DFT results

Formula  Symmetry  Method  Remark  Harmonic mean of the directional hole effective masses [m0]
AgScF4  P4/mmm  r2SCAN meta-GGA  doubtful  4.720